{"compound": "VS2", "space_group": "P-6m2", "method": "r2SCAN+rVV10", "formation energy from the elements [eV/atom]": -1.05}
{"compound": "Sr₃Al₃Ge₂SbO₁₄", "space_group": "P321", "method": "r2SCAN, of the electrons alone, at long wavelengths", "birefringence": 0.011, "n": 1.748}
{"compound": "ZnBe₂Te₃", "space_group": "Cc", "method": "Meep, on r2SCAN+rVV10 with the gap of HSE06", "wire-grid extinction ratio (ER) at λ = 365 nm [dB]": 0.8, "wire-grid polarizer transmittance at 365 nm [%]": 96}
{"compound": "Cs₂BaBr₄", "space_group": "I-42d", "method": "a model fitted to full electron-phonon transport (PBEsol, on bands fitted to HSE06's)", "optimal orientation-averaged n-type S²σ from a model fitted to full e-ph matrix elements [μW/(cm K²)]": 1.5}
{"compound": "Pt₂Sn", "space_group": "I4/mmm", "system": "(114) surface", "method": "DFT (r2SCAN)", "workfunction [eV]": 4.68}
{"compound": "LaPdSn₃", "space_group": "I4mm", "method": "DFT (r2SCAN)", "formation energy from the elements [eV/atom]": -0.65}
{"compound": "ScCrBr₆", "space_group": "P-31c", "method": "Boltzmann equation in r2SCAN+U+rVV10", "remark": "without scattering by spins", "smallest principal value of the lattice thermal conductivity tensor at 300 K from the Boltzmann transport equation with r²SCAN+U [W/mK]": 0.63, "κL,max/κL,min (300 K, r2SCAN+U+vdW)": 4.54, "κl,avg (300 K, phonon BTE, r2SCAN+U) [W/mK]": 2.11}
{"compound": "PrNi₂Sn₂", "space_group": "I4/mmm", "method": "r2SCAN+rVV10", "remark": "4f moments left out", "net spin moment [μB per atom]": 0.00}
{"compound": "Mg3TcN4", "space_group": "Pmn21", "method": "DFT (r2SCAN)", "volume [Å³/atom]": 12.8}
{"compound": "Al₃VO₆", "space_group": "R3", "method": "HSE06, on the structure from r2SCAN+U", "electronic contribution to the dielectric constant": 3.54}
{"compound": "chalcopyrite zinc germanium diarsenide", "system": "wavelength: 940, thickness: 600, diameter: 5, bias: 1.2, gap: HSE06, bands: hse06, shift: 0.1", "method": "HSE06, with r2SCAN's spin-orbit correction and a shift set by hand", "remark": "with an input set by hand", "calculated bandgap of the photodiode absorber [eV]": 1.15}
{"compound": "Li6UPd12", "space_group": "R-3", "method": "DFT (r2SCAN)", "formation energy from the elements [eV/atom]": -0.41}